First-principles data

[DFT-r2SCAN] Si-for-Ni substitution at the (111) twin boundary of MnP-structure NiSi, 0.88 solute atoms per nm² (remark: not checked against measurements): lowest segregation energy relative to the same kind of site in bulk NiSi (negative if bound) = -1.32 eV